Calculated properties

| Compound | Functional | Eckart tunneling factor at the highest transition state (100 °C) | Eckart tunneling factor at the highest transition state (200 °C) | Eckart tunneling factor at the highest transition state (300 °C) | Eckart tunneling factor at the highest transition state (400 °C) |
|---|---|---|---|---|---|
| the gas-phase ligand exchange Mo(CH2CHCH2)Cp(CO)2 + BCl3 → MoCpCl(CO)2 + BCl2CH2CHCH2 | ωB97M-V//ωB97X-D3(BJ) | 1 | 1 | 1 | 1 |
| gas-phase reaction of Sb(N(CH3)2)3 with NH2 to form Sb(CH3NCH2)(N(CH3)2)2 and NH3 | ωB97M-V//ωB97X-D3(BJ) | 1.6 | 1.3 | 1.2 | 1.2 |
| gas-phase abstraction MoH2(EtCp)2 + NH2 → MoH(EtCp)2 + NH3 | ωB97M-V//ωB97X-D3(BJ) | 1 | 1 | 1 | 1 |
| gas-phase proton-transfer reaction GeCl2(OCH3)2 + CH3OH → GeCl(OCH3)3 + HCl | ωB97M-V//ωB97X-D3(BJ) | 1 | 1 | 1 | 1 |